Computed values

KCo3O6 in Pmm2
functional: r2SCAN
density ρ: 4.01 g/cc
decomposition energy ΔE_d (compound minus competing phases): 59 meV atom⁻¹
energy of cohesion: 4.55 eV atom⁻¹

trigonal Hf₈Ra₃N₁₂ in No. 150
functional: r2SCAN
density ρ: 10.79 g/cc
energy of cohesion: 6.53 eV atom⁻¹
N(E_F): 0.126 per eV per atom

SmZr2N3 in C2/m
functional: r2SCAN
density ρ: 7.86 g/cc
decomposition energy ΔE_d (compound minus competing phases): 36 meV atom⁻¹
N(E_F): 0.26 per eV per atom

K2Ag8MnAl5F28 in P4/m
functional: r2SCAN+rVV10
density ρ: 4.97 g/cc
decomposition energy ΔE_d (compound minus competing phases): 17 meV atom⁻¹
energy of cohesion: 4.46 eV atom⁻¹